Calculated properties

Crystal, Space group, System, Theory, Calculated energy gap [eV]
Sr2PtHg, "R3m, No. 160", -, r²SCAN+SOC, 0.0
TiV3C3, "R3m, No. 160", -, GAM, 0.0
LiAg2TaSe4, "I-4, No. 82", "under uniaxial strain of -4.5% in the [100] direction, other dimensions fixed", SCAN0, 2.9
Ti3Pt2NiSi3, "P3m1, No. 156", under uniaxial strain of -1% in the [11-20] direction, B3PW91, 1.7
CrInTe4, P2/m, -, M06-SX, 0.0
Ir2SnPb7, Cm, +1.5% biaxial strain in the (001) plane, r2SCAN, 0.0
Zn2MnPN4, "Amm2, No. 38", -, HISS, 1.6
LaIrAl, "P-62m, No. 189", -, HSEsol, 0.0